Calculated properties

NaCl-type YSe, +1.2% biaxial strain in the (001) plane by r2SCAN+SOC => theoretical band gap 0.00 eV; vs lab value: unstrained YSe (Fm-3m): band gap 0 eV (a metal, no gap)
BiAsCr2O6 [R3] by DFT-r2SCAN => net magnetic moment 0.60 μB/atom